{"formula": "MoOF4 on O-precovered Mo(110) (8.0 O/nm²)", "case": "1.12 nm² cell", "xc": "RPBE//rev-vdW-DF2", "remark": "the same calculation in rev-vdW-DF2 missed its lab check on clean surfaces; the layer rearranges into a higher form than its reference, and a lower one may exist; it may split as it lands", "adsorption energy relative to that on the clean surface (positive = destabilized) [eV]": 1.56}
{"formula": "HCOOH adsorbed on Rh(111) already carrying 3.0 CH2CHCH2 adsorbates per square nanometre", "case": "1.01 nm² cell", "xc": "rev-vdW-DF2", "remark": "this method missed its lab check on clean surfaces; an adsorbed state may be short-lived", "adsorption energy relative to that on the clean surface (positive = destabilized) [eV]": 0.21}
{"formula": "SiH3SiHSiH3 coadsorbed with a pre-existing Cp adlayer (1.9 per nm²) on Ni/Si-terminated NiSi(111)", "case": "1.54 nm² cell", "xc": "RPBE//rev-vdW-DF2", "remark": "the same calculation in rev-vdW-DF2 missed its lab check on clean surfaces; the clean surface's cell may differ in width", "adsorption energy relative to that on the clean surface (positive = destabilized) [eV]": 0.08}
{"formula": "SiH2Cl2 on Cl-covered, Si-terminated TiSi2(111) (C54 phase, Cl coverage 10.3 nm⁻²)", "case": "1.36 nm² cell", "xc": "rev-vdW-DF2", "remark": "this method missed its lab check on clean surfaces; the surface itself rearranges; the layer rearranges into a lower form than its reference; an adsorbed state may be short-lived; the layer has a lower arrangement that the search missed; may include a further rebuilding of the surface; it binds differently on the clean surface", "adsorption energy relative to that on the clean surface (positive = destabilized) [eV]": 0.18}